First-principles data

| Formula | Symmetry | Case | Method | Remark | Result | experimental value |
|---|---|---|---|---|---|---|
| SrCaC₂O₆ | Pmc2₁, orthorhombic | +2.25% biaxial (001) strain at constant perpendicular cell length | r2SCAN | doubtful | harmonic mean of the directional hole effective masses 4.064 m0 | - |
| Na4MnTe2Cl2 | I4/mmm | - | SevenNet-l3i5 (machine-learned potential) | not the ground state | stiffness matrix element C44 7.20 GPa | - |
| GaTe | - | two-dimensional (2D) nanosheet, +3% in-plane uniaxial strain perpendicular to the shortest lattice vector | PW91 | - | calculated lowest direct bandgap 1.736 eV | - |
| ScAlAs₂ | P4/mmm, tetragonal | - | PBE | - | average volume per atom 20.0 Å³/atom | - |
| 4H hexagonal Ag | - | - | MACE-MPA-0 (machine-learned potential) | - | Hill shear modulus 26.85 GPa; E_VRH 72.54 GPa; stiffness matrix element C11 120.0 GPa; stiffness matrix element C12 70.81 GPa; stiffness matrix element C13 52.27 GPa; stiffness matrix element C33 139.4 GPa | Ag (Fm-3m): shear modulus 28 GPa (single crystal); Ag (fcc, Fm-3m): Young's modulus 79 GPa |
| PbTiO₃ | R3m, rhombohedral | ε_[0001] = +1%, uniaxial | GW (G₀W₀@PBE) | - | calculated VBM–CBM gap 3.69 eV | - |
| InGa₂AlP₄ | Cm, monoclinic | pressure: 1.5 GPa | PBEsol | - | unit-cell edge length a 12.97 Å; b 3.903 Å; cell length c 6.754 Å; D_calc 3.997 g/cm^3; average distance from each atom to its closest neighbor 2.361 Å | - |
| HfSSe | - | two-dimensional (2D) nanosheet | HSE06 | doubtful | CBM depth below vacuum 4.75 eV | - |
| ScGa2In3N6 | Cm | - | PET-MAD-S 1.6 (machine-learned potential) | - | average volume per atom 13.9 Å³/atom | - |
| HfSiO₄ | P2, monoclinic | - | SevenNet-l3i5+D3(BJ) (machine-learned potential) | - | bulk modulus 35 GPa | - |
| cubic Cs₃Sb | - | pressure: 1 GPa | PBEsol | - | average volume per atom 43.1 Å³/atom | - |
| WRu₃O₈ | Pmmm, orthorhombic | - | PBEsol | - | average volume per atom 10.6 Å³/atom | - |
| Li2RhAl | F-43m | - | LAK | - | DOS within ~0.2 eV of EF 0.320 states/eV per atom; Fermi-surface average of vF 8.181 10⁵ m/s | - |
| HfVAsP | Imm2, orthorhombic | - | PET-OMat-S (machine-learned potential) | - | Hill shear modulus 66.91 GPa; E_VRH 172.2 GPa; Poisson's ratio from the Hill-averaged bulk and shear moduli 0.287; polycrystalline longitudinal elastic wave velocity vl 5.188 km s⁻¹; transverse acoustic velocity vT in polycrystalline form 2.834 km s⁻¹; elastic Debye temperature θD 368.1 K | - |
| Be₂Ti | Fd-3m, cubic | pressure: 9 GPa | r2SCAN | - | bulk modulus 158 GPa | - |
| Ga2B3N4P | R3m | - | PBE+D3(BJ) | - | calculated VBM–CBM gap 0.00 eV | - |